1. Ti<sub>3</sub>Tc<sub>2</sub>Ag<sub>7</sub> (P4/mmm, #123): phonons alone in r²SCAN, at 300 K r2SCAN electron mean free path at 300 K 13.7 nm